{"compound": "isolated slab with 4 metal-atom layers built from bulk P21/c HfO2 in the (001) orientation", "system": "H2O coverage of 2 per 26 Å² on each side", "method": "HSE06 on r2SCAN+rVV10 geometries", "remark": "not checked against measurements; sensitive to the arrangement of H; the k-mesh can miss a band edge", "electron affinity E_vac − EC (bulk EC, avg. of both faces) [eV]": 1.33}
{"compound": "unsupported 6-cation-layer (001) slab cleaved from ferroelectric o-Hf0.5Zr0.5O2 (Pca21)", "system": "(1×2) slab polarized along c, alternating planes of hafnium and zirconium, 1 O²⁻ per 53 Å² cell taken from the negative face and placed on the positive face", "method": "one-shot HSE06 on r2SCAN+rVV10 orbitals and geometries", "remark": "not checked against measurements; it may have no barrier to the lower form; only metastable; the k-mesh can miss a band edge", "electron affinity χ of the positively poled surface, referenced to the bulk conduction band minimum [eV]": 2.44, "electron affinity from the bulk CBM at the negative polar surface [eV]": 3.07}
{"compound": "isolated slab with 2 metal-atom layers built from bulk P21/c ZrO2 in the (111) orientation", "system": "exchange of one O for 2 F on both faces, 4 per face per 49 Å² cell", "method": "one-shot HSE06 on r2SCAN+rVV10 orbitals and geometries", "remark": "not checked against measurements; the k-mesh can miss a band edge", "electron affinity E_vac − EC (bulk EC, avg. of both faces) [eV]": 5.44}